Computed values

| Crystal | Symmetry | Case | Functional | Remark | Result |
|---|---|---|---|---|---|
| a-SiO2 slab with 4.1 surface OH per nm² | - | reaction O-H* + MoF6 → O-MoF5* + HF at a full inhibitor layer of ethanol (bound by EtOH + OH* → C2H5O* + H2O; 3.4 per nm²), 1.45 nm² cell | rev-vdW-DF2//r²SCAN+rVV10 | not checked against measurements; one patch of a glass that a learned potential made; the slab has a lower form | transition-state energy relative to the separated reactants 1.31 eV; activation barrier from the adsorbed state 1.61 eV; ΔE_rxn (separated reactants → adsorbed products) 0.32 eV; ΔE_rxn (separated reactants → separated products) 0.62 eV |
| wurtzite GaN with 25% Mg and 25% Sn on the cation sublattice | - | stress-free, one quasi-random Ga24Mg12Sn12N48 cell | r2SCAN | not checked against measurements | electromechanical coupling coefficient k_t² 4.3 % |
| monoclinic (P21/c) Hf0.5Zr0.5O2 with La on 12.5% of the cation sites and W on 6.25% of the cation sites | - | stress-free, one quasi-random Hf13Zr13La4W2O64 cell | LDA | the monoclinic phase is strongly distorted; linear only in small fields | mean static dielectric constant at fixed strain 25.5; smallest principal component of the clamped static dielectric tensor 19.2; intermediate principal static dielectric constant (strain-clamped) 26.7; maximum principal value of the clamped static dielectric tensor (constant strain) 30.7 |
| otherwise bare Ge(001)-(2×1) | - | reaction SiH3* → SiH2* + H* (decomposition of an adsorbed fragment; the group's H moves to a surface Ge atom that is bonded to its site, and its Si atom bonds to a surface Ge atom that is bonded to its site) at neighbouring atoms of two dimers in one row (Ge-SiH3 and Ge-H), 2.56 nm² cell | rev-vdW-DF2//r²SCAN+rVV10 | not checked against measurements | ΔE_r to the product at the lowest-energy site found 0.00 eV |
| clean Si(100)-p(2×2) surface with asymmetric dimers | - | surface Si atom (bonded to 3 Si, and to B of the adsorbate; 0.2 Å below the adsorbate-free surface's top heavy atom) beside reacted B2H6 (rearranged), coverage 0.85 per nm² | PBEsol ΔSCF on r²SCAN+rVV10 geometries | its lab check passed, but had no case like this; other products may be lower | Si 2p3/2 core ionization energy (relative to the vacuum level of the surface with no adsorbate, calibrated using one experimental peak) 104.20 eV; ΔBE(Si 2p3/2) vs. the substrate peak -0.14 eV |
| bare TiN(100) | - | reaction [C5H9O2]* + MoCl5 → Cl* + [C5H9O2]MoCl4* at a full inhibitor layer of pivalic acid (bound by tBuCOOH → C5H9O2* + ½ H2; 3.9 per nm²), 1.78 nm² cell, gas at 10 Pa | transition-state theory on r²SCAN+rVV10 | not checked against measurements; each molecule is taken to wait as the bound ion; from a constrained structure, not a true saddle; the adsorbed precursor is ionized, so this holds only at about one per cell; the reference layer relaxed to a lower form; with estimated vibrations | log10 of the prefactor of the reaction from the adsorbed state in s⁻¹ at 400 °C 10.8; log k (base 10, k in s⁻¹) for the surface reaction from the adsorbed state at 400 °C -16.0 |
| freestanding (110)-oriented monoclinic HfO2 (P21/c) thin film with a thickness of 8 cation layers | - | with 1 × (O replaced by 2 Cl) on each face per 38 Å² cell | one-shot HSE06 on r²SCAN+rVV10 orbitals and geometries | not checked against measurements; the k-mesh can miss a band edge | electron affinity measured from the bulk E_C to the mean of the two surface vacuum levels 3.84 eV |
| the gas-phase oxidative addition RhCl(PF3)2 + Si2H6 → Rh(SiH3)2Cl(PF3)2 | - | - | PBE0-D3(BJ)//ωB97X-D3(BJ) | the same calculation in ωB97M-V missed its lab check on activation energies | ΔH‡(298 K) relative to separated reactants on the singlet surface -93.4 kJ mol⁻¹ |
| Si dangling bond (backed by three O) with added F near the interface of SiO2 on Si0.75Ge0.25(110) strained to Si | - | 4.3 Å into the amorphous SiO2 from interface 2 | HSE06 | one site in one model; shallow levels aren't counted; a lower structure may be missing | equilibrium defect charge state across the full band gap of Si0.75Ge0.25 0.00 e |
| ligand-dissociation step Ru(CH3C(O)CHC(CH2)O)* ⟶ Ru* + CH3C(O)CHC(CH2)O* at the Ru(10-11) surface | - | - | harmonic transition-state theory on r²SCAN+rVV10//rev-vdW-DF2 | the same calculation in rev-vdW-DF2 missed its lab check on barriers | log10 of the forward rate constant in s⁻¹ at 200 °C 5.7; log10 of the forward rate constant in s⁻¹ at 300 °C 7.0; log10 of the forward rate constant in s⁻¹ at 400 °C 7.9; log10 k_b (s⁻¹ per site, unit coverages) at 300 °C 5.0 |
| aqueous oxidation of the Si-P bond of SiH2(OH)-PH2 (a cluster model of phosphorus-doped silicon) by H2O2 | - | 3 further explicit waters, etchant at 1 mol/L, multistep oxidation | ωB97M-V/C-PCM//B3LYP-D4 | this method missed its lab check; in ωB97M-V/SMD it lies below a neighboring minimum, so is no barrier from that side | G(TS1) − G(separated reactants) for Si–O bond formation with H transfer at 25 °C 74.9 kJ mol⁻¹ |
| C-doped Rh(110) (one substitutional C in the topmost layer) | - | C relaxes off the site | r²SCAN+rVV10 on rescaled rev-vdW-DF2 geometries | the same calculation in rev-vdW-DF2 missed its lab check on pure metals | E_sub (C from CH4(g) − 2 H2(g), Rh to Rh(s)) 1.99 eV; segregation energy relative to the equivalent site 5.2 Å below the surface (negative if this site is favored) -1.53 eV |
| orthorhombic (Pca2_1) Hf0.5Zr0.5O2(001) ferroelectric capacitor with Mo(110) electrodes at zero bias | - | 8 cation planes thick, ordered alloy, bcc Mo strained to fit the film, abrupt single-domain model, polarization counted from cubic fluorite, with 1/2 O removed and 1/2 F added for each outermost cation at its top interface, polarized toward the top interface | RPBE on r²SCAN+rVV10 geometries | not checked against measurements | change in electron barrier height at the top interface relative to the stoichiometric interface 0.09 eV |
| CH3CH(CH3)O(ads) → CH3C(CH3)O(ads) + H(ads) on the Cu(111) surface | - | - | rev-vdW-DF2 | - | length of the breaking C-H bond in the transition state 1.72 Å; ν‡ (magnitude of the imaginary frequency, fixed slab) 791 cm-1; net atomic Bader charges summed over the adsorbate in the transition state -0.48 e; ΔE_ZPE‡ for the forward reaction -0.21 eV |
| single Au atom on free-standing monolayer 1H-MoSe2 with one Se of the top layer substituted by O | - | where it lands from below | r²SCAN+rVV10 | - | electrons lost by Au according to Bader charge analysis -0.06 e; m_Hirshfeld(Au) 0.53 Bohr magnetons; net spin magnetization 1 Bohr magnetons; shortest Au–Se interatomic distance 2.77 Å |
| 4H-silicon carbide | P63mc, No. 186 | hydrogen at an interstitial site complexed with silicon-site boron, 4H polytype, charge -1, spin 1/2, on the hexagonal site of Si, about C3v symmetry, nucleus: C with 1 H at 1.09 Å and 3 Si at 1.85 Å, 2.8 Å from the atom with the most spin | r²SCAN on HSE06 geometries | in a test radical the isotropic part was over 25% off the all-electron value | A_iso(¹³C) 30.7 MHz; dipolar part of the ¹³C hyperfine interaction, (A∥ − A_iso)/2 3.56 MHz |
| SiH3SiH2(ads) on Mo3Si(110) with Si termination | - | - | RPBE//rev-vdW-DF2 | the same calculation in rev-vdW-DF2 missed its lab check; an adsorbate has partly split | E_form using SiH4 gas and H2 gas as references -1.08 eV |
| regular Al-O bond near the interface of Al2O3 on Ge(001) | - | 0.9 Å into the amorphous Al2O3 from interface 1, the upper (001) face of Ge against Al2O3, total charge 0, reaction: Al-O + H2 → Al-H + H-O | r²SCAN+rVV10 | one path at one site in one model; not checked against measurements | energy of the reaction-path starting point relative to the neutral site and H2 at infinite separation -0.07 eV; E_TS − E(site⁰) − E(H2, gas) 2.23 eV |
| one added water molecule (whole or as two hydroxyls) in amorphous InGaZnO4 | - | charge 0, as two hydroxyls, with O bonded to Ga at 1.87 Å, In at 2.23 Å, and O bonded to Zn at 1.99 Å, In at 2.12 Å | r2SCAN | a learned potential made the glass | ω_max of the defect (harmonic, host fixed) 3484 cm-1; average Bader charge of those O atoms -1.29 e |
| gaseous GeCl2(NH3) | - | name: amminedichlorogermanium | binary-encounter-Bethe (BEB) theory on Hartree-Fock orbitals with an ωB97M-V threshold | not checked against measurements | maximum total ionisation cross section by electron impact 13.0 Å²; position of the maximum in the electron ionisation cross-section 66 eV |
| TaSi2 (tantalum disilicide) | P6222, No. 180 | silicon-site phosphorus | PBEsol | not checked against measurements | E_f − E_f,min for P sites, Ta-rich limit bounded by zero native defect formation energy 0.00 eV; E_f − E_f,min for P sites, Si-rich limit bounded by zero native defect formation energy 0.02 eV; ΔE_f relative to the most stable P site (midpoint chemical potentials) 0.00 eV |
| process HF + SiF(OH)(OSiH3)2 → SiH3(OH) + SiF2(OH)(OSiH3) in the aqueous phase | - | undissociated molecules at 1 mol/L in pure water, no explicit solvent | LC-ωPBE-D3(BJ)/SMD//B3LYP-D4 | checked against only a few measurements; the continuum hydrates HF too weakly | Gibbs free energy change for the reaction at 25 °C -18.1 kJ mol⁻¹ |
| amorphous In-Ga-Zn oxide (In:Ga:Zn = 4:1:1) | - | Ga atom (bonded to 5 O; 3.16 Å from the defect) at interstitial H (charge -1; as H on metal; nearest metals Zn at 1.6 Å, In at 1.8 Å, In at 3.0 Å, Ga at 3.2 Å and In at 3.2 Å) | r2SCAN | such values missed their lab check; a learned potential made the glass; usually not the lowest form at this charge | ⁷¹Ga quadrupole coupling C_Q (eQV_zz/h) -18.2 MHz; electric field gradient asymmetry parameter 0.89 |
| TiSi2 (titanium disilicide) | Fddd, No. 70 | silicon-site gallium, with a the shortest axis and c the longest | RPBE + defect scattering theory | not checked against measurements | average residual resistivity per at.% over crystal directions, dilute limit 2.47 μΩ cm per at.% |
| vacancy-compensated Ba-doped Pca2₁ HfO2, Ba on 3.12% of cation sites and vacancies on 1.56% of O sites | - | (111) film at -1% biaxial strain, one quasi-random Hf31BaO63 cell | r2SCAN | not checked against measurements | mean static dielectric constant at fixed strain 21.3; ε_⊥ (static, normal to the film plane, fixed strain) 22.3; average high-frequency dielectric constant ε_∞ 4.69; clamped static relative permittivity along a (long axis) 19.2; static relative permittivity ε_r along the b axis at constant strain 22.3; static k value along the polar c axis at fixed strain 22.3 |
| rutile-type TiO2 | - | (101) film strained 25% of the way to the lattice of RuO2, space group P21/c | LDA | not checked against measurements | strain energy E_strain relative to the zero-stress cell 0.9 meV per formula unit; ⟨σ_∥⟩ (tension positive) -1.4 GPa; film in-plane strain set through the basal cell parameter (positive in tension) -0.67 %; in-plane misfit strain from the c lattice constant (tensile positive) 1.35 % |
| gas-phase reaction MnCp(CO)2(PEt3) → MnCp(CO)(PEt3) + CO | - | - | a collision-limit estimate on r²SCAN-D4//PBE0-D3(BJ) | not checked against measurements; the functionals disagree widely | log10 of the upper-bound first-order rate constant (s⁻¹) in the high-pressure limit at 200 °C -6.5; log10 of the upper-bound first-order rate constant (s⁻¹) in the high-pressure limit at 300 °C -1.9; log10 of the upper-bound first-order rate constant (s⁻¹) in the high-pressure limit at 400 °C 1.3 |
| the gas-phase protolysis NbBr5 + HCl → NbBr4Cl + HBr | - | - | CCSD(T)//ωB97X-D3(BJ) | the same calculation in ωB97M-V missed its lab check on transition metals' reaction enthalpies | ΔH of reaction at 298 K 2.6 kJ mol⁻¹ |
| free pair of neutral arsenic and ruthenium atoms | - | lowest electronic state found, classical scattering by the repulsive part of the potential, by centre-of-mass energy | scalar-relativistic LDA | not checked against measurements | transport cross section at 100 eV 4.31 Å²; transport cross section at 300 eV 2.80 Å²; transport cross section at 1000 eV 1.52 Å²; transport cross section at 3000 eV 0.814 Å² |
| the aqueous cleavage of the Al-N bond of [Al(OH)3-NH2]⁻ (a cluster model of AlN in an alkali) by acid hydrolysis with H3O⁺ | - | 3 further explicit waters, etchant at 1 mol/L, hydrolysis | LC-ωPBE-D3(BJ)/SMD//B3LYP-D4 | this method missed its lab check; the change with temperature is unreliable; the metal has fewer neighbors than in many solids, so may react far more easily than its film; the metal may hold too few waters; ωB97M-V's barriers on metals are below measured ones | log10 of the Eyring rate constant per bond (s⁻¹) at 80 °C and 1 M etchant 8.4; log10 of the Eyring rate constant per bond (s⁻¹) at 160 °C and 1 M etchant 9.5 |
| gaseous MgI2 | - | name: magnesium diiodide | PBE0-D3(BJ)//ωB97X-D3(BJ) | - | VIE 9.28 eV |
| the reaction TiCl3* → TiCl2* + Cl* on Al-terminated Al3Ti(110) | - | - | RPBE//rev-vdW-DF2 | this method puts whole depositions too far uphill | reaction energy relative to isolated adsorbed species, without coadsorbate interactions 0.18 eV |